1. Sm₃Fe₄Ge₁₃ [P4₂/mmc]: r²SCAN (remark: 4f moments left out) largest local moment 1.34 Bohr magnetons, Js 0.00 T, spin polarization ratio at the Fermi energy (absolute value) 0.00 %, magnetic energy difference ΔE = E_other − EFM (lowest-energy other order) -25 meV per magnetic atom
2. Nb₂N₃ [Ia-3]: r²SCAN (remark: the magnetic order is undecided) largest local moment 0.16 Bohr magnetons, Js 0.07 T, spin polarization ratio at the Fermi energy (absolute value) 4 %
3. Ti₅Hg₄ [P4/nmm]: r²SCAN largest local moment 0.66 Bohr magnetons, Js 0.00 T, spin polarization ratio at the Fermi energy (absolute value) 0.00 %, magnetic energy difference ΔE = E_other − EFM (lowest-energy other order) -10 meV per magnetic atom
4. CdZn₂MnN₁₆H₃₂Cl₈ [P2/m]: r2SCAN+rVV10 (remark: the magnetic order is undecided) largest local moment 4.26 Bohr magnetons, Js 0.10 T, magnetic energy difference ΔE = E_other − EFM (lowest-energy other order) -1 meV per magnetic atom
5. TiPd₃Zn₂ [P2/m]: r²SCAN (remark: the magnetic order is undecided) largest local moment 0.28 Bohr magnetons, Js 0.00 T, spin polarization ratio at the Fermi energy (absolute value) 0.00 %, magnetic energy difference ΔE = E_other − EFM (lowest-energy other order) -3 meV per magnetic atom
6. Nd₂ScSi₂ [P4/mbm]: r²SCAN (remark: 4f moments left out) largest local moment 0.15 Bohr magnetons, Js 0.04 T, spin polarization ratio at the Fermi energy (absolute value) 12 %, magnetic energy difference ΔE = E_other − EFM (lowest-energy other order) 5 meV per magnetic atom
7. AlTi₁₇O₃₆ [I-4m2]: r2SCAN+U (remark: the magnetic order is undecided) largest local moment 0.14 Bohr magnetons, Js 0.02 T, spin polarization ratio at the Fermi energy (absolute value) 68 %
8. Ni₂GaO₄ [Fd-3m]: r²SCAN largest local moment 1.33 Bohr magnetons, Js 0.51 T, spin polarization ratio at the Fermi energy (absolute value) 100 %, magnetic energy difference ΔE = E_other − EFM (lowest-energy other order) 8 meV per magnetic atom